1. TiP2O6F2 in P-3m1, sheet, 1 layer: LDA (remark: doubtful: it includes the strain energy of another functional's geometry) energy of formation -2.82 eV/atom
2. intermetallic Ta$_{2}$Nb$_{7}$ in C2/m, no. 12: HSE06 (remark: doubtful: it includes the strain energy of another functional's geometry) energy of formation 0.00 eV/atom